Calculated properties

Crystal & Case & Theory & Remark & E_ads of the molecule (negative = bound) [eV] \\
\hline
(101) face of α-cristobalite (SiO2) bearing 4.9 NH2 groups per square nanometer & HfCl4 adsorbed, in-plane cell area 1.63 nm² & optB88-vdW//r²SCAN+rVV10 & not checked against measurements; the slab has a lower form; the surface is metastable, as it has a lower form & -1.67 \\